First-principles data

Si at the Σ9 symmetric tilt GB in bcc Mo with boundary plane (221) and tilt axis [1-10], GB solute coverage = 1.12 atoms nm⁻² | RPBE (remark: the same calculation in r2SCAN missed its lab check) | segregation energy from its most stable site in bulk Mo (negative if bound) (most stable site): -1.29 eV